DFT results

Calculations on Al3In2P2Sb3 in Imm2, no. 44 with SCAN+rVV10 (remark: doubtful) yield an electron effective mass of 0.18 m_e.

With r²SCAN, we obtain for CdSrCa3O5 in Cm an electron effective mass of 0.43 m_e.

With MS0, we obtain for Y2O2BrI in P4mm, no. 99 an electron effective mass of 2.01 m_e.

Calculations on SnPb2Cd2S5 in Cm, no. 8 with r²SCAN yield an electron effective mass of 0.31 m_e.

Calculations on Cd4ZnSe2Te3 in R3m, no. 160 with GGA-PBEsol (remark: doubtful: the gap is so narrow that the bands may be inverted) yield an electron effective mass of 0.04 m_e.

With r²SCAN, we obtain for Pb2HfZrO6 in R-3 an electron effective mass of 0.39 m_e.

With rev-vdW-DF2, we obtain for a 2D sheet of BiSbSe2Te in R3m, no. 160 (1 layer) an electron effective mass of 0.10 m_e.

Calculations on Zn2GaPN4 in Pmn21 with r²SCAN+D3(BJ)-ATM yield an electron effective mass of 0.30 m_e.

With r²SCAN, we obtain for Ca2Pb4Te2Se3S in Pmmm, no. 47 an electron effective mass of 0.22 m_e.

With r²SCAN+D3(BJ), we obtain for AgGaP2Se6 in C2 an electron effective mass of 0.23 m_e.

With r²SCAN, we obtain for BeAg2SnTe2S2 in C2, no. 5 (remark: doubtful) an electron effective mass of 0.15 m_e.

Calculations on Ir2P3N in P21 with LDA yield an electron effective mass of 1.34 m_e.

With GGA-PBEsol, we obtain for Cs2InCrI5Cl in I4mm, no. 107 (remark: not the ground state) an electron effective mass of 0.32 m_e.

Calculations on B2NP in Pmc21, no. 26 with PBEsol+D3(BJ) yield an electron effective mass of 0.37 m_e.

Calculations on Hg2ZnSTe2 in I-4m2, no. 119 with HSE06 yield an electron effective mass of 0.05 m_e.

Calculations on SrCaGe in F-43m, no. 216 with r²SCAN yield an electron effective mass of 0.52 m_e.

With r²SCAN, we obtain for ordered Si0.625Ge0.375N2 in P-1, no. 2 an electron effective mass of 0.44 m_e.

With r²SCAN+D3(BJ), we obtain for a 2D sheet of InSb3S6 in P21/m, no. 11 (2 layers) (remark: doubtful: the cells may differ in a second way, such as a distortion that only some of them made, so their differences needn't come from the stated change) an electron effective mass of 0.37 m_e.

With HISS, we obtain for RhNbO4 in P2/c an electron effective mass of 0.73 m_e.

With r²SCAN+D3(BJ), we obtain for CaAgTeI in C2/m an electron effective mass of 0.31 m_e.

Calculations on a 2D sheet of Mo2SSeTe2 in Cm, no. 8 (1 layer) with r²SCAN+D3(BJ) yield an electron effective mass of 0.52 m_e.

With GGA-PBEsol, we obtain for RbMgSb in P4/nmm, no. 129 an electron effective mass of 0.28 m_e.

Calculations on Pb2CdI6 in P-31m, no. 162 with rev-vdW-DF2 (remark: doubtful) yield an electron effective mass of 0.46 m_e.

With r²SCAN+D3(BJ), we obtain for a 2D sheet of SnO2 in P-3m1, no. 164 (3 layers) an electron effective mass of 0.29 m_e.